Computed values

Crystal	Space group	Method	Volume [Å³ per atom]
CaHPZn	Cmc2₁	PET-OMat-S (machine-learned potential)	16.9